Simulation summary

Formula & System & Method & Remark & Thermochemical threshold energy at 0 K [eV] \\
\hline
gas-phase dissociative ionization e⁻ + SiH2(iPr) → SiH2 + iPr⁺ + 2 e⁻ & - & CCSD(T)//ωB97X-D3(BJ) & not checked against measurements & 9.85 \\
gas-phase dissociative ionization e⁻ + GeH2(thf) → GeH2 + THF⁺ + 2 e⁻ & thf: tetrahydrofuran & r2SCAN-D4//ωB97X-D3(BJ) & not checked against measurements & 9.76 \\
electron-impact polar dissociation of BaS gas to S⁻ + Ba⁺ & - & r2SCAN-D4//ωB97X-D3(BJ) & not checked against measurements & 7.78 \\
gas-phase ion-pair formation e⁻ + BeMe → Be⁺ + CH3⁻ + e⁻ & - & B2GP-PLYP-D3(BJ)//ωB97X-D3(BJ) & not checked against measurements & 11.25 \\
dissociative electron capture by gaseous CoCl$_2$(PH$_3$) to form the CoCl$_2$⁻ anion and neutral PH$_3$ & - & B2GP-PLYP-D3(BJ)//ωB97X-D3(BJ) & not checked against measurements; spin-contaminated & -2.00 \\
gas-phase ion-pair formation e⁻ + AsN → As⁻ + N⁺ + e⁻ & parent molecule: arsenic mononitride & PBE0-D3(BJ)//ωB97X-D3(BJ) & not checked against measurements & 18.43 \\
the gas-phase dissociative electron attachment e⁻ + Si(nPr)(OMe)3 → Si(OMe)3 + nPr⁻ & - & PBE0-D3(BJ)//ωB97X-D3(BJ) & not checked against measurements & 4.00 \\
gas-phase dissociative ionization e⁻ + IrCp(CO)(CNMe) → IrCp(CNMe) + CO⁺ + 2 e⁻ & CNMe: methyl isocyanide & ωB97M-V//ωB97X-D3(BJ) & not checked against measurements; a ground state's spin is unsure & 17.04 \\
gas-phase dissociative ionization e⁻ + Zr(OMe)4(NH3) → Zr(OMe)4 + NH3⁺ + 2 e⁻ & - & r2SCAN-D4//ωB97X-D3(BJ) & not checked against measurements & 10.47 \\
gas-phase dissociative electron attachment e⁻ + GaH2(OEt) → GaH(OEt)⁻ + H & - & r2SCAN-D4//ωB97X-D3(BJ) & not checked against measurements & 1.80 \\
gas-phase dissociative ionization e⁻ + HfF4(NHMe2) → HfF3(NHMe2)⁺ + F + 2 e⁻ & - & PBE0-D3(BJ)//ωB97X-D3(BJ) & not checked against measurements & 12.33 \\
dissociative electron ionisation of an isolated NbFCl molecule giving neutral NbCl, F⁺ and 2 outgoing electrons & - & r2SCAN-D4//ωB97X-D3(BJ) & not checked against measurements & 23.94 \\
gas-phase dissociative ionization e⁻ + Se(OH)(OMe) → Se(OH)⁺ + OCH3 + 2 e⁻ & - & B2GP-PLYP-D3(BJ)//ωB97X-D3(BJ) & not checked against measurements & 11.49 \\
gas-phase ion-pair formation e⁻ + Se(SiMe3)F → SeF⁻ + SiMe3⁺ + e⁻ & - & B2GP-PLYP-D3(BJ)//ωB97X-D3(BJ) & not checked against measurements & 7.32 \\
gas-phase dipolar dissociation e⁻ + Ru(CO)(NH$_3$) → Ru(CO)⁻ + NH$_3$⁺ + e⁻ & - & PBE0-D3(BJ)//ωB97X-D3(BJ) & not checked against measurements & 10.21 \\
gas-phase dissociative ionization e⁻ + SiMe3(NHMe) → SiMe3⁺ + NHMe + 2 e⁻ & - & CCSD(T)//ωB97X-D3(BJ) & not checked against measurements & 10.64 \\